Computed values

When tetragonal V3Mo2Rh in P4/mmm, No. 123 (on the lattice of Ta3Mo2Rh) is calculated with SG4, the electronic DOS in a window of about ±0.2 eV centered on the Fermi energy is 0.974 states/eV per atom. We ran DFT-r2SCAN on tetragonal Ca4CdTe5 in I4/mmm, No. 139 and found that its harmonic mean of the directional hole effective masses is 0.437 m_0. We ran optB86b-vdW on cubic IrAg7 in Fm-3m, No. 225 (+3% biaxial strain in the (001) plane) and found that its electronic DOS in a window of about ±0.2 eV centered on the Fermi energy is 0.393 states/eV per atom, its strain energy per atom is 7.820 meV/atom and its half-trace of the in-plane stress tensor (compression negative) is 2.230 GPa. When rhombohedral CaGa2As2O7 in R32, No. 155 is calculated with DFT-r2SCAN, the cell volume per atom is 15.2 Å3/atom. We ran DFT-PBEsol on rhombohedral HgMg3S2Te2 in R3m, No. 160 and found that its formation enthalpy is -0.88 eV per atom. When Pb3Hf2ZrO9 in P3m1 is calculated with MACE-MPA-0 (machine-learned potential), the lowest zone-center optical phonon frequency (negative if imaginary) is 30.72 cm-1. When trigonal LaAl2Si2 in P-3m1, No. 164 is calculated with DFT-r2SCAN, the ρλ product along [001] is 68.17 10⁻¹⁶ Ω m². We ran DFT-HSE06 on cubic Be2Au in Fd-3m, No. 227 and found that its formation enthalpy is -0.14 eV per atom. When YScAlN3 in P3m1 (-1.6% uniaxial strain along [1-100]) is calculated with PET-OMAD-S (machine-learned potential), the cell volume per atom is 11.1 Å3/atom. We ran DFT-r2SCAN on orthorhombic YMoN3 in Ama2, No. 40 (remark: without LO-TO splitting) and found that its highest optical phonon frequency at Γ is 930 cm-1. When Ba2SrIn2As4 in C2/m is calculated with DFT-HSE06, the cell parameter a is 16.77 Å, the length of lattice vector b is 4.355 Å, the unit cell dimension c is 7.907 Å, the mass per unit volume is 5.425 g/cm³, the mean nearest-neighbour (NN) spacing is 2.851 Å and the β (conventional cell) is 109.0 deg. We ran PBEsol on HSE06 bands+SOC on orthorhombic SnSiO4 in Cmmm, No. 65 and found that its directionally averaged electron mobility at 300 K is 321.9 cm2/V·s, its 300 K electron mobility averaged within the strain plane is 288.4 cm2/V·s and its out-of-plane electron mobility at 300 K under in-plane strain is 388.7 cm2/V·s. We ran SevenNet-l3i5+D3(BJ) (machine-learned potential) on Be3Hg2ZnS6 in P3m1 and found that its lowest zone-center optical phonon frequency (negative if imaginary) is 16.45 cm-1. When rhombohedral Al6Si5 in R-3c, No. 167 is calculated with DFT-HSE06, the cell volume per atom is 19.2 Å3/atom. When ScTiW4 in F-43m is calculated with PET-OMAD-S (machine-learned potential), the vL (polycrystal) is 4.882 km/s, the vt (polycrystal) is 2.506 km/s and the Debye temperature from elastic constants is 322.2 K. When monoclinic Ba2SbNbO6 in C2/m, No. 12 is calculated with DFT-r2SCAN, the formation enthalpy is -2.66 eV per atom. When hexagonal Al2C in P6_3/mmc, No. 194 is calculated with DFT-HSE06, the calculated Eg is 0.40 eV. We ran DFT-PBEsol on tetragonal Ca2Sc2Si2O in I4/mmm, No. 139 and found that its polycrystalline shear modulus in the Voigt-Reuss-Hill approximation is 53.22 GPa, its Young's modulus (Voigt–Reuss–Hill average) is 129.1 GPa, its elastic stiffness constant C11 is 170.7 GPa, its elastic stiffness constant C12 is 51.49 GPa, its elastic stiffness constant C13 is 31.19 GPa and its elastic stiffness constant C33 is 119.6 GPa. We ran DFT-r2SCAN on TiSn2Se6 in C2/m (remark: doubtful: it includes the strain energy of another functional's geometry) and found that its formation enthalpy is -0.67 eV per atom. When AgHfSb in P4/nmm is calculated with PET-OMat-S (machine-learned potential) (remark: doubtful: it relaxed to a cell whose proportions differ from the given one's by over 8%), the bulk modulus K is 69 GPa. When Cs5NaH4F2 in Cmmm is calculated with DFT-r2SCAN, the formation enthalpy is -1.07 eV per atom. When trigonal HfMoSi2C4 in P3m1, No. 156 is calculated with r²SCAN+SOC, the cell volume per atom is 12.3 Å3/atom. When trigonal NaPtO6I in P312, No. 149 is calculated with DFT-PBEsol, the formation enthalpy is -0.79 eV per atom. We ran MACE-MPA-0 (machine-learned potential) on tetragonal AgMgAsS4 in I-4, No. 82 and found that its lowest zone-center optical phonon frequency (negative if imaginary) is 48.02 cm-1. When tetragonal Cs2AlF5 in P4/mmm, No. 123 is calculated with PET-MAD-S 1.6+D3(BJ) (machine-learned potential), the bulk modulus K is 33 GPa. We ran DFT-PBEsol on half-Heusler MgPdSb in F-43m and found that its cell volume per atom is 20.5 Å3/atom. We ran r²SCAN+D3(BJ) on GeTe in Cmcm and found that its calculated Eg is 0.00 eV. In the lab, GeTe (amorphous) shows an optical gap of 0.52 eV (298 K, photon energy where absorption coefficient is 100 cm-1). We ran BEEF-vdW on monoclinic Ta2Nb2Pt in Cm, No. 8 (+3.6% uniaxial strain along [010]) and found that its electronic DOS in a window of about ±0.2 eV centered on the Fermi energy is 0.844 states/eV per atom, its strain energy per atom is 9.957 meV/atom and its uniaxial tensile stress (negative in compression) is 4.973 GPa. We ran N12-SX on monoclinic Ag3SiF7 in Cm, No. 8 and found that its calculated Eg is 2.61 eV. When monoclinic YWN3 in P2_1/m, No. 11 is calculated with DFT-PBEsol, the calculated Eg is 1.32 eV. When tetragonal AgCu2SbTe4 in I-42m, No. 121 (-1.5% biaxial strain in the (110) plane) is calculated with DFT-HSE06 (remark: doubtful), the calculated smallest valence-to-conduction band gap at the same k-point is 0.334 eV. We ran DFT (LDA) on tetragonal Ta2Si in I4/mcm, No. 140 and found that its cell volume per atom is 15.5 Å3/atom.